Calculated properties

[r²SCAN] Gd3NbO7 (C2221), +4.5% shear strain between [010] and [100]: largest spin moment on one atom = 6.750 μB
[MN12-L] Al3PtY4 (Pmm2), (010) plane strained biaxially by -4.5%, remaining dimensions unchanged: density of states within about 0.2 eV of the Fermi level = 0.795 states/eV per atom
[LAK] C3NbTa2V (Cm), fixed Ta2HfVC3 cell: calculated band gap = 0.00 eV
[GGA-PBEsol] L12 TaIr3 (Pm-3m): density of states within about 0.2 eV of the Fermi level = 0.368 states/eV per atom, mean Fermi velocity = 6.056 10⁵ m/s, shear modulus (Hill average) = 226.7 GPa, Young's modulus (Hill average) = 561.0 GPa, elastic constant C11 = 579.5 GPa, elastic constant C12 = 244.4 GPa
[HSE06] GaNi3 (I4/mmm), [110] axis strained uniaxially by +1.5%: volume = 11.1 Å³ per atom
[HLE16] Cs3GaO6Tl2 (C2/m), -0.75% biaxial strain parallel to (010) (remark: doubtful): hole mass (harmonic mean over directions) = 2.509 m_e
[r²SCAN] F30O6W7 (R-3), fixed Te7O6F30 cell: calculated smallest direct gap = 3.604 eV
[SevenNet-l3i5 (machine-learned potential)] Au4Pd (Immm): volume = 17.5 Å³ per atom